Simulation summary

With RPBE, we obtain for a tetragonal Cd2SSe(1 1 0) slab in P4/mmm, tetragonal (8.2 Å film) a N(E) within ~0.2 eV of EF of 0.090 states/eV per atom.

Calculations on NaTl-type LiCd in Fd-3m with PBE yield a N(E) within ~0.2 eV of EF of 0.340 states/eV per atom and a ⟨vF⟩ of 10.09 10⁵ m/s.

With r2SCAN, we obtain for a L11 PtCu(10-10) slab (3.9 Å film) a N(E) within ~0.2 eV of EF of 0.774 states/eV per atom.

Calculations on an orthorhombic TaNbCTe(1 0 0) slab in Imm2, orthorhombic (6.4 Å film) with PBE yield a N(E) within ~0.2 eV of EF of 0.519 states/eV per atom.

Calculations on a rhombohedral HfZrCN(11-20) slab in R3m, rhombohedral (9.8 Å film) with r2SCAN yield a N(E) within ~0.2 eV of EF of 0.360 states/eV per atom.

Calculations on the (001) surface of Pd in Fm-3m (5.8 Å film) with PBE yield a N(E) within ~0.2 eV of EF of 2.343 states/eV per atom.

Calculations on a hcp Ag(10-10) slab in P6_3/mmc, hexagonal (9.9 Å film) with PBEsol (remark: doubtful) yield a N(E) within ~0.2 eV of EF of 0.245 states/eV per atom.

Calculations on an orthorhombic VPtNi(0 1 0) slab in Imm2, orthorhombic (5.5 Å film) with PBEsol yield a N(E) within ~0.2 eV of EF of 1.700 states/eV per atom.